First-principles data

formula & space group & case & method & remark & result \\
\hline
Sc3CuO6 & #2 & ε_biax = +1.5% in the (010) plane & r2SCAN & doubtful & ε(0) 19 \\
Sc2LaBiO6 & #9 & - & r2SCAN & - & ε(0) 37 \\
ordered Sn0.5Ge0.5O2 & #47 & uniaxial [100] strain of +1.5% & HSE06 & without LO-TO splitting & top zone-centre optical mode 872 cm^-1 \\
Na4AuBr2Cl & #10 & - & r2SCAN & - & mean atomic volume 25 Å³/atom \\
L10 FePt & - & - & PBEsol+DMFT & - & largest paramagnetic-state d-shell local moment at long times 2.673 μB; largest unscreened (instantaneous) d-shell local moment 2.873 μB \\
Cu3S2 & #155 & - & HISS & - & wavenumber of the lowest-lying optical phonon at the Brillouin zone centre (negative if imaginary) 103.3 cm^-1 \\
Ti2FeIr2NiAl2 & #115 & - & HSE06 & - & E_f -0.8 eV atom⁻¹ \\
YIr2Zn & #160 & - & HSE06 & - & E_f -0.5 eV atom⁻¹ \\
CrC2 & #191 & - & PBEsol & not the ground state & mean atomic volume 8 Å³/atom \\
NbIrCo2 & #123 & - & r2SCAN & - & E_f -0.2 eV atom⁻¹ \\
Pd2Mg3 & P-3m1 & - & MACE-MPA-0 (machine-learned potential) & - & wavenumber of the lowest-lying optical phonon at the Brillouin zone centre (negative if imaginary) 102.5 cm^-1 \\
Cd2Au3Si & R-3m & - & LDA & - & bulk modulus B0 139 GPa \\
ordered PbSe0.5S0.5 & #12 & - & HSE06 & - & mean atomic volume 28 Å³/atom \\
Mg2Ni3PdAl2 & #107 & - & PET-OMat-S (machine-learned potential) & - & bulk modulus B0 112 GPa \\
YCuS2 & #156 & - & LDA & - & electron effective mass m* 0.61 mₑ \\
Na2Ag2Al & Immm & - & r²SCAN+SOC & - & average DOS within approximately ±0.2 eV of the Fermi level 0.394 states/eV per atom \\
Na2InGaSe4 & #121 & - & PET-MAD-S 1.6 (machine-learned potential) & without LO-TO splitting & top zone-centre optical mode 255 cm^-1 \\
Cs2SI4Br2 & #139 & - & PET-MAD-S 1.6 (machine-learned potential) & - & mean atomic volume 40 Å³/atom \\
SrCuPtSn2 & #119 & same cell size and shape as SrCuPtGe2 & PBEsol & - & average DOS within approximately ±0.2 eV of the Fermi level 0.438 states/eV per atom; direction-averaged ωp 5.814 eV; basal-plane Drude plasma energy ħω_p 5.561 eV; unscreened plasma frequency along c 6.290 eV; direction-averaged ρλ 11.75 10⁻¹⁶ Ω m²; ρ0λ within the basal plane 12.24 10⁻¹⁶ Ω m² \\
tetradymite-type Bi2Te2Se & R-3m & -1.5% uniaxial strain along [1-100] & rVV10 & - & mean atomic volume 34 Å³/atom \\
ordered Sc0.5In0.5N & #164 & - & PBEsol0 & - & theoretical smallest direct gap 2.873 eV \\
Cs3SeO4H & P-43m & - & PBEsol & - & ε(0) 7 \\
Sr2SeTe & P4/mmm & - & WC & - & theoretical smallest direct gap 1.835 eV \\
PbCdBr2I2 & #12 & +2.25% shear, axes [010] and [001] & PET-OMat-S+D3(BJ) (machine-learned potential) & - & wavenumber of the lowest-lying optical phonon at the Brillouin zone centre (negative if imaginary) 29.70 cm^-1 \\
CsRb2At3 & #164 & ε_biax = +1% in the (0001) plane & PBEsol & - & mean atomic volume 55 Å³/atom \\
TiRhAl2 & P-6m2 & on the lattice of TiAgAl2 & PBEsol & - & average DOS within approximately ±0.2 eV of the Fermi level 0.871 states/eV per atom; average Fermi velocity 2.994 10⁵ m/s \\
KSrMg4 & #216 & - & r2SCAN & - & bulk modulus B0 23 GPa \\
ZnHfO3 & #161 & - & r2SCAN & - & ε(0) 28 \\
ordered Mg0.5Zn0.5Pt3 & #225 & - & SG4 & - & theoretical energy gap 0.0 eV \\
Be3Hg2ZnS6 & #156 & ε_biax = -1.2% in the (0001) plane & r2SCAN & - & energy difference ΔE with respect to the unstrained lattice 2.302 meV/atom; average in-plane stress (σxx + σyy)/2 (tensile > 0) -1.676 GPa \\
V2CGe & #160 & - & PBEsol & - & E_f -0.6 eV atom⁻¹ \\
InGa5P3As3 & #156 & - & PBEsol & - & bulk modulus B0 72 GPa \\